crystal; space group; case; theory; remark; result
rock-salt GeSe; -; (001) biaxial strain, ε = +3%; AM05; -; "strain energy per atom 20.24 meV atom⁻¹; mean in-plane stress σ_∥ (positive = tensile) 4.659 GPa"
Y₄HfZrO₁₀; Amm2, No. 38; -; SevenNet-0 (machine-learned potential); -; formation energy per atom -3.55 eV/atom
Pd2Ni2SiGe3; Pm; +2.4% biaxial strain in the (001) plane; MACE-MPA-0 (machine-learned potential); -; cell volume per atom 14.9 Å³ per atom
Heusler VNi₂Sn; -; -; GGA-PBE; doubtful; mass density 8.626 g/cm3
Mn₂BiAs; P6̄m2, No. 187; -; GGA-PBEsol; -; "DOS near E_F (about ±0.2 eV) 0.547 states/eV per atom; avg. Fermi velocity v_F 3.989 10⁵ m/s; spin polarization ratio near the Fermi energy 8.34 %; max. atomic spin moment m_s 2.893 Bohr magnetons"
SrCaSn₂O₆; Imm2, No. 44; -; TASK; -; computed bandgap energy 3.57 eV
GaAl3N4; P-43m; +2% biaxial strain in the (001) plane, other dimensions held; GGA-PBE; -; "avg. NN distance r_NN 1.940 Å; shortest N–X distance (X in the first shell) 1.932 Å; longest N bond length in the first coordination shell 1.995 Å"
α-ZrNI; -; -; PBE+D3(BJ); doubtful; static dielectric constant κ 16.8